Crystal & Space group & Case & Theory & Remark & Result \\
\hline
tetragonal Al3Ti & I4/mmm, no. 139 & free-standing (112) slab, 0.91 nm thick,, Al3Ti-type (D0₂₂), 4 atomic layers, at 300 K, current direction [11-1] & PBEsol on rescaled r2SCAN geometries & not checked against measurements; functionals differ widely on its moments & ballistic conductance per width 5.25 G₀/nm; ballistic conductance per cross-sectional area 0.445 ×10¹⁵ S/m²; ratio to the bulk's ballistic conductance per area 0.866; ratio to the bulk's conductivity (at the same constant relaxation time) 0.562 \\
cubic CoSi & P2_13, no. 198 & free-standing (110) slab, 0.62 nm thick,, N = 12 layers, Si-terminated both sides, cleaved 0.58 Å above the next mixed Co/Si layer, Cl coverage 3.7 atoms/nm² (ordered, top face only), T = 300 K, current ∥ [001] & DFT (r2SCAN) & not checked against measurements; magnetic here, unlike the bulk, perhaps spuriously; functionals differ widely on its moments; very sensitive to the Fermi level & ballistic conductance per width 1.01 G₀/nm; ballistic conductance per cross-sectional area 0.126 ×10¹⁵ S/m²; ratio to the bulk's ballistic conductance per area 1.92; ratio to the bulk's conductivity (at the same constant relaxation time) 2.76; share of the ballistic conductance in the majority spin channel 67 %; ratio to the clean film's ballistic conductance (along the same crystal direction) 0.573 \\
hexagonal Co & P6_3/mmc, no. 194 & free-standing (0001) slab, 0.79 nm thick,, 4 layers of atoms, upper face decorated with ordered nitrogen adatoms (9.6 nm⁻²), J ∥ [11-20], T = 300 K & r2SCAN on rescaled PBEsol geometries & not checked against measurements; a lower magnetic state may have been missed & ballistic conductance per width (Fermi level shifted by -0.2 eV) 8.58 G₀/nm; ballistic conductance per width (Fermi level shifted by -0.1 eV) 8.69 G₀/nm; ballistic conductance per width (Fermi level shifted by +0.1 eV) 7.90 G₀/nm; ballistic conductance per width (Fermi level shifted by +0.2 eV) 8.54 G₀/nm \\
hexagonal Ti & P6_3/mmc, no. 194 & free-standing (10-11) slab, 0.67 nm thick,, 6 atomic layers thick, both Ti surface layers 0.37 Å above the subsurface layer as cut, current in the [1-210] direction at 300 K & DFT (r2SCAN) & not checked against measurements; magnetic here, unlike the bulk, perhaps spuriously; functionals differ widely on its moments; very sensitive to the Fermi level & ballistic conductance per width 4.87 G₀/nm; ballistic conductance per cross-sectional area 0.564 ×10¹⁵ S/m²; ratio to the bulk's ballistic conductance per area 0.922; ratio to the bulk's conductivity (at the same constant relaxation time) 0.745; share of the ballistic conductance in the better-conducting spin channel 50 % \\
cubic OsSi & Pm-3m, no. 221 & free-standing (100) slab, 1.03 nm thick,, 7 atomic layers, Si-terminated on both sides, T = 300 K, transport along [010] & DFT (r2SCAN) & not checked against measurements; magnetic here, unlike the bulk, perhaps spuriously; functionals differ widely on its moments & ballistic conductance per width 7.56 G₀/nm; ballistic conductance per cross-sectional area 0.569 ×10¹⁵ S/m²; ratio to the bulk's ballistic conductance per area 1.31; ratio to the bulk's conductivity (at the same constant relaxation time) 0.602; share of the ballistic conductance in the majority spin channel 45 % \\
hexagonal WC & P-6m2, no. 187 & free-standing (0001) slab, 1.28 nm thick,, 9 atomic layers, W-terminated on both sides, ordered F adlayer of 6.8 atoms/nm² on the top surface, T = 300 K, transport along [1-100] & PBEsol on rescaled r2SCAN geometries & not checked against measurements & ballistic conductance per width 6.18 G₀/nm; ballistic conductance per cross-sectional area 0.376 ×10¹⁵ S/m²; ratio to the bulk's ballistic conductance per area 1.24; ratio to the bulk's conductivity (at the same constant relaxation time) 1.11; ratio to the clean film's ballistic conductance (along the same crystal direction) 0.885 \\
Al3Zr & I4/mmm & free-standing 0.44 nm thick (101) film, D023 structure, 9 atomic layers, both faces Al-terminated and cut 0.49 Å above the next Al layer, 300 K, current along [1-1-1] & PBEsol on rescaled r2SCAN geometries & not checked against measurements; the relaxation wasn't fully converged; functionals differ widely on its moments & ballistic conductance per width 3.21 G₀/nm; ballistic conductance per cross-sectional area 0.569 ×10¹⁵ S/m²; ratio to the bulk's ballistic conductance per area 1.81; ratio to the bulk's conductivity (at the same constant relaxation time) 0.801 \\
cubic PtAl2 & Fm-3m, no. 225 & free-standing (110) slab, 0.63 nm thick,, conduction along [1-10] at 300 K, 3 atomic planes thick & PBEsol + non-self-consistent spin-orbit coupling on rescaled r2SCAN geometries & not checked against measurements & ballistic conductance per width (Fermi level shifted by -0.2 eV) 4.83 G₀/nm; ballistic conductance per width (Fermi level shifted by -0.1 eV) 5.30 G₀/nm; ballistic conductance per width (Fermi level shifted by +0.1 eV) 4.40 G₀/nm; ballistic conductance per width (Fermi level shifted by +0.2 eV) 4.07 G₀/nm \\
orthorhombic PdSi & Pnma, no. 62 & free-standing (010) slab, 1.21 nm thick,, conduction along [100] at 300 K, 7 atomic planes thick & PBEsol + non-self-consistent spin-orbit coupling on rescaled r2SCAN geometries & not checked against measurements & ballistic conductance per width 8.73 G₀/nm; ballistic conductance per cross-sectional area 0.563 ×10¹⁵ S/m²; ratio to the bulk's ballistic conductance per area 0.937; ratio to the bulk's conductivity (at the same constant relaxation time) 0.612 \\
tetragonal TiAl & P4/mmm, no. 123 & free-standing (110) slab, 1.83 nm thick,, indices referred to the 4-atom cell, 13 layers, both surfaces Al-terminated, 300 K, current along [001] & PBEsol on rescaled r2SCAN geometries & not checked against measurements; functionals differ widely on its moments & ballistic conductance per width 14.3 G₀/nm; ballistic conductance per cross-sectional area 0.611 ×10¹⁵ S/m²; ratio to the bulk's ballistic conductance per area 0.824; ratio to the bulk's conductivity (at the same constant relaxation time) 0.715 \\
cubic HfN & Fm-3m, no. 225 & free-standing (111) slab, 0.65 nm thick,, 5 atomic layers, Hf-terminated on both sides, T = 300 K, transport along [10-1] & DFT (r2SCAN) & not checked against measurements; magnetic here, unlike the bulk, perhaps spuriously & ballistic conductance per width (Fermi level shifted by -0.2 eV) 7.22 G₀/nm; ballistic conductance per width (Fermi level shifted by -0.1 eV) 5.98 G₀/nm; ballistic conductance per width (Fermi level shifted by +0.1 eV) 3.48 G₀/nm; ballistic conductance per width (Fermi level shifted by +0.2 eV) 3.18 G₀/nm \\
orthorhombic PtSi & Pnma, no. 62 & free-standing (010) slab, 1.45 nm thick,, conduction along [001] at 300 K, 8 atomic planes thick & RPBE on rescaled r2SCAN geometries & not checked against measurements & ballistic conductance per width (Fermi level shifted by -0.2 eV) 5.35 G₀/nm; ballistic conductance per width (Fermi level shifted by -0.1 eV) 6.07 G₀/nm; ballistic conductance per width (Fermi level shifted by +0.1 eV) 6.25 G₀/nm; ballistic conductance per width (Fermi level shifted by +0.2 eV) 5.96 G₀/nm \\
tetragonal NbAs & I4_1md, no. 109 & free-standing (112) slab, 0.68 nm thick,, asymmetric slab of 6 atomic layers, ordered N adlayer of 3.2 atoms/nm² on the Nb-terminated top surface, T = 300 K, transport along [1-10] & DFT (r2SCAN) & not checked against measurements; magnetic here, unlike the bulk, perhaps spuriously; functionals differ widely on its moments; very sensitive to the Fermi level & ballistic conductance per width 0.544 G₀/nm; ballistic conductance per cross-sectional area 0.0620 ×10¹⁵ S/m²; ratio to the bulk's ballistic conductance per area 1.10; ratio to the bulk's conductivity (at the same constant relaxation time) 0.284; share of the ballistic conductance in the majority spin channel 72 % \\
cubic TaC & Fm-3m, no. 225 & free-standing (100) slab, 1.12 nm thick,, conduction along [011] at 300 K, 5 atomic planes thick & PBEsol on rescaled r2SCAN geometries & not checked against measurements & ballistic conductance per width (Fermi level shifted by -0.2 eV) 14.0 G₀/nm; ballistic conductance per width (Fermi level shifted by -0.1 eV) 14.6 G₀/nm; ballistic conductance per width (Fermi level shifted by +0.1 eV) 15.1 G₀/nm; ballistic conductance per width (Fermi level shifted by +0.2 eV) 15.3 G₀/nm \\
cubic Al & Fm-3m, no. 225 & free-standing (111) slab, 0.46 nm thick,, conduction along [1-21] at 300 K, 2 atomic planes thick & DFT (r2SCAN) & not checked against measurements & ballistic conductance per width (Fermi level shifted by +0.2 eV) 8.57 G₀/nm \\
tetragonal TaP & I4_1md, no. 109 & free-standing (001) slab, 1.14 nm thick,, thickness: 8 atomic layers, termination: asymmetric (Ta on top), top-side adsorbate: ordered Cl at 9 atoms/nm², temperature: 300 K, transport axis: in-plane <100> with the higher conductance & DFT (r2SCAN) & not checked against measurements & ballistic conductance per width (Fermi level shifted by -0.2 eV) 8.68 G₀/nm; ballistic conductance per width (Fermi level shifted by -0.1 eV) 7.62 G₀/nm; ballistic conductance per width (Fermi level shifted by +0.1 eV) 6.19 G₀/nm; ballistic conductance per width (Fermi level shifted by +0.2 eV) 4.93 G₀/nm \\
RhSi & Pnma & free-standing 0.31 nm thick (010) film, 2 atomic layers, 300 K, current along [001] & PBEsol + non-self-consistent spin-orbit coupling on rescaled r2SCAN geometries & not checked against measurements; very sensitive to the Fermi level & ballistic conductance per width 1.84 G₀/nm; ballistic conductance per cross-sectional area 0.463 ×10¹⁵ S/m²; ratio to the bulk's ballistic conductance per area 1.97; ratio to the bulk's conductivity (at the same constant relaxation time) 1.88 \\
Nb3Al & Pm-3n & free-standing 0.64 nm thick (110) film, 7 atomic layers, both faces Nb-terminated and cut 0.92 Å above the next Al layer, 300 K, current along [1-10] & PBEsol on rescaled r2SCAN geometries & not checked against measurements & ballistic conductance per width (Fermi level shifted by -0.2 eV) 5.81 G₀/nm; ballistic conductance per width (Fermi level shifted by -0.1 eV) 4.73 G₀/nm; ballistic conductance per width (Fermi level shifted by +0.1 eV) 3.39 G₀/nm; ballistic conductance per width (Fermi level shifted by +0.2 eV) 3.83 G₀/nm \\
tetragonal Pt2Si & I4/mmm, no. 139 & free-standing (112) slab, 1.83 nm thick,, conduction along [11-1] at 300 K, 9 atomic planes thick & PBEsol + non-self-consistent spin-orbit coupling on rescaled r2SCAN geometries & not checked against measurements & ballistic conductance per width (Fermi level shifted by -0.2 eV) 10.5 G₀/nm; ballistic conductance per width (Fermi level shifted by -0.1 eV) 11.4 G₀/nm; ballistic conductance per width (Fermi level shifted by +0.1 eV) 11.9 G₀/nm; ballistic conductance per width (Fermi level shifted by +0.2 eV) 11.6 G₀/nm \\
TaAs & I41md & free-standing 2.34 nm thick (001) film, 16 atomic layers, unlike faces with the top one Ta-terminated, 300 K, current along the more conductive in-plane <100> axis & RPBE on rescaled r2SCAN geometries & not checked against measurements; a lower magnetic state may have been missed; the relaxation wasn't fully converged & ballistic conductance per width 7.49 G₀/nm; ballistic conductance per cross-sectional area 0.245 ×10¹⁵ S/m²; ratio to the bulk's ballistic conductance per area 6.06; ratio to the bulk's conductivity (at the same constant relaxation time) 4.40; share of the ballistic conductance in the majority spin channel 49 % \\
hexagonal TaSi2 & P6_222, no. 180 & free-standing (0001) slab, 0.87 nm thick,, conduction along [11-20] at 300 K, 4 atomic planes thick & PBEsol + non-self-consistent spin-orbit coupling on rescaled r2SCAN geometries & not checked against measurements & ballistic conductance per width 6.04 G₀/nm; ballistic conductance per cross-sectional area 0.537 ×10¹⁵ S/m²; ratio to the bulk's ballistic conductance per area 1.44; ratio to the bulk's conductivity (at the same constant relaxation time) 1.17 \\
trigonal Pt2Al3 & P-3m1, no. 164 & free-standing (01-12) slab, 0.21 nm thick,, conduction along [01-1-1] at 300 K, 3 atomic planes thick & RPBE on rescaled r2SCAN geometries & not checked against measurements & ballistic conductance per width (Fermi level shifted by -0.2 eV) 0.597 G₀/nm; ballistic conductance per width (Fermi level shifted by -0.1 eV) 0.686 G₀/nm; ballistic conductance per width (Fermi level shifted by +0.1 eV) 1.10 G₀/nm; ballistic conductance per width (Fermi level shifted by +0.2 eV) 1.47 G₀/nm \\
cubic Ag & Fm-3m, no. 225 & free-standing (111) slab, 0.71 nm thick,, 3 layers of atoms, upper face decorated with ordered hydrogen adatoms (6.9 nm⁻²), J ∥ [1-21], T = 300 K & PBEsol on rescaled r2SCAN geometries & not checked against measurements & ballistic conductance per width 5.56 G₀/nm; ballistic conductance per cross-sectional area 0.613 ×10¹⁵ S/m²; ratio to the bulk's ballistic conductance per area 0.692; ratio to the bulk's conductivity (at the same constant relaxation time) 0.488; ratio to the clean film's ballistic conductance (along the same crystal direction) 0.660 \\
RhAl & Pm-3m & free-standing 5.05 nm thick (110) film, 24 atomic layers, 300 K, current along [1-10] & PBEsol on rescaled r2SCAN geometries & not checked against measurements & ballistic conductance per width (Fermi level shifted by -0.2 eV) 22.4 G₀/nm; ballistic conductance per width (Fermi level shifted by -0.1 eV) 23.0 G₀/nm; ballistic conductance per width (Fermi level shifted by +0.1 eV) 27.0 G₀/nm; ballistic conductance per width (Fermi level shifted by +0.2 eV) 31.9 G₀/nm \\
trigonal Ni2Al3 & P-3m1, no. 164 & free-standing (10-10) slab, 1.11 nm thick,, 10 atomic layers, Al-terminated on both sides, T = 300 K, transport along [0001] & DFT (r2SCAN) & not checked against measurements & ballistic conductance per width 4.70 G₀/nm; ballistic conductance per cross-sectional area 0.329 ×10¹⁵ S/m²; ratio to the bulk's ballistic conductance per area 0.769; ratio to the bulk's conductivity (at the same constant relaxation time) 0.633 \\
Al3Sc & Pm-3m & free-standing 1.3 nm thick (110) film, 9 atomic layers, both faces Al-terminated, with 4.2 N atoms/nm² adsorbed in an ordered layer on the top face, 300 K, current along [001] & PBEsol on rescaled r2SCAN geometries & not checked against measurements & ballistic conductance per width (Fermi level shifted by -0.2 eV) 9.04 G₀/nm; ballistic conductance per width (Fermi level shifted by -0.1 eV) 8.53 G₀/nm; ballistic conductance per width (Fermi level shifted by +0.1 eV) 7.11 G₀/nm; ballistic conductance per width (Fermi level shifted by +0.2 eV) 7.31 G₀/nm \\
cubic Pt & Fm-3m, no. 225 & free-standing (111) slab, 0.68 nm thick,, 3 layers of atoms, upper face decorated with ordered fluorine adatoms (7.5 nm⁻²), J ∥ [1-21], T = 300 K & RPBE on rescaled PBEsol geometries & not checked against measurements & ballistic conductance per width (Fermi level shifted by -0.2 eV) 13.5 G₀/nm; ballistic conductance per width (Fermi level shifted by -0.1 eV) 14.6 G₀/nm; ballistic conductance per width (Fermi level shifted by +0.1 eV) 11.7 G₀/nm; ballistic conductance per width (Fermi level shifted by +0.2 eV) 10.5 G₀/nm \\
hexagonal Os & P6_3/mmc, no. 194 & free-standing (0001) slab, 0.65 nm thick,, 3 layers of atoms, upper face decorated with ordered oxygen adatoms (7.7 nm⁻²), J ∥ [1-100], T = 300 K & PBEsol on rescaled r2SCAN geometries & not checked against measurements & ballistic conductance per width (Fermi level shifted by -0.2 eV) 9.63 G₀/nm; ballistic conductance per width (Fermi level shifted by -0.1 eV) 9.33 G₀/nm; ballistic conductance per width (Fermi level shifted by +0.1 eV) 9.27 G₀/nm; ballistic conductance per width (Fermi level shifted by +0.2 eV) 8.69 G₀/nm \\
hexagonal Ru & P6_3/mmc, no. 194 & free-standing (10-10) slab, 1.17 nm thick,, 10-layer slab, Ru-terminated on both sides with an as-cut outer interlayer spacing of 0.78 Å, ordered F adlayer on the top surface at 8.7 atoms/nm², transport along [1-210] at 300 K & PBEsol on rescaled r2SCAN geometries & not checked against measurements; functionals differ widely on its moments & ballistic conductance per width (Fermi level shifted by -0.2 eV) 18.6 G₀/nm; ballistic conductance per width (Fermi level shifted by -0.1 eV) 18.2 G₀/nm; ballistic conductance per width (Fermi level shifted by +0.1 eV) 18.3 G₀/nm; ballistic conductance per width (Fermi level shifted by +0.2 eV) 19.0 G₀/nm \\
cubic OsAl & Pm-3m, no. 221 & free-standing (110) slab, 4.03 nm thick,, conduction along [001] at 300 K, 19 atomic planes thick & PBEsol + non-self-consistent spin-orbit coupling on rescaled r2SCAN geometries & not checked against measurements & ballistic conductance per width (Fermi level shifted by -0.2 eV) 57.2 G₀/nm; ballistic conductance per width (Fermi level shifted by -0.1 eV) 56.1 G₀/nm; ballistic conductance per width (Fermi level shifted by +0.1 eV) 54.0 G₀/nm; ballistic conductance per width (Fermi level shifted by +0.2 eV) 48.9 G₀/nm \\
Cu3Al & Pmmn & free-standing 1.47 nm thick (100) film, with the a axis shorter than b, 7 atomic layers, 300 K, current along [010] & PBEsol on rescaled r2SCAN geometries & not checked against measurements & ballistic conductance per width 17.6 G₀/nm; ballistic conductance per cross-sectional area 0.931 ×10¹⁵ S/m²; ratio to the bulk's ballistic conductance per area 0.969; ratio to the bulk's conductivity (at the same constant relaxation time) 0.862 \\
cubic Ir & Fm-3m, no. 225 & free-standing (111) slab, 5.12 nm thick,, conduction along [1-21] at 300 K, 23 atomic planes thick & RPBE on rescaled r2SCAN geometries & not checked against measurements & ballistic conductance per width 110 G₀/nm; ballistic conductance per cross-sectional area 1.65 ×10¹⁵ S/m²; ratio to the bulk's ballistic conductance per area 0.835; ratio to the bulk's conductivity (at the same constant relaxation time) 0.747 \\